Calculated properties

crystal & symmetry & method & remark & Hf2Se3S–Hf2TeSe3 mixing energy (P-3m1 endmembers as reference) [meV atom⁻¹] \\
\hline
Hf4 S1 Se6 Te1 & #156 & PBE & doubtful: it includes the strain energy of another functional's geometry & -2.588 \\